| Crystal | Case | Method | Mean outward NN displacement Δr around the defect [Å] | Largest atomic shift in the host crystal [Å] |
|---|---|---|---|---|
| half-Heusler YbNiSb | neutral Sb_Ni, 24 atoms/cell | PBEsol | 0.227 | 0.291 |